With r2SCAN meta-GGA, we obtain for MoPt8 (I4/mmm, No. 139) an average volume per atom of 15.2 A^3/atom. Calculations on Mg4Ta6Mo6InGeC9 (C2/m, No. 12) with r2SCAN meta-GGA yield an average volume per atom of 13.8 A^3/atom. Calculations on Na3Dy4Cu24PtO32 (Cm, No. 8) with r2SCAN+U yield an average volume per atom of 10.8 A^3/atom. Calculations on RuSiAsP (Pnma, No. 62) with r2SCAN meta-GGA yield an average volume per atom of 16.3 A^3/atom. With HSE06 hybrid DFT, we obtain for Ra2MgH2S2 (Pnma, No. 62) an average volume per atom of 24.8 A^3/atom. Calculations on Sn2GeS3 (Pnma, No. 62) with r2SCAN+rVV10 yield an average volume per atom of 23.5 A^3/atom. Calculations on Al2AsS (P-3m1, No. 164) with HSE06 hybrid DFT yield an average volume per atom of 23.6 A^3/atom. Calculations on Ge20Si3 (Pm-3n, No. 223) with HSE06 hybrid DFT yield an average volume per atom of 25.4 A^3/atom. Calculations on Ti4Ru2RhBi2 (I4/mmm, No. 139) with r2SCAN meta-GGA yield an average volume per atom of 18.7 A^3/atom. Calculations on LiMgSb (P63mc, No. 186) with r2SCAN+rVV10 yield an average volume per atom of 24.1 A^3/atom. Calculations on BaLaY4O8 (P21/m, No. 11) with r2SCAN meta-GGA yield an average volume per atom of 15.1 A^3/atom. With r2SCAN meta-GGA, we obtain for MgBePtO4 (Pnma, No. 62) an average volume per atom of 9.9 A^3/atom. With r2SCAN meta-GGA, we obtain for Y2NiRhAs2 (Pmc21, No. 26) an average volume per atom of 18.0 A^3/atom. Calculations on Ca3MgTe4 (P-3m1, No. 164) with r2SCAN+rVV10 yield an average volume per atom of 30.6 A^3/atom. Calculations on NiInSb2 (I-42d, No. 122) with HSE06+D3 yield an average volume per atom of 24.9 A^3/atom. Calculations on CsRbF2 (Pnma, No. 62) with r2SCAN meta-GGA yield an average volume per atom of 24.4 A^3/atom.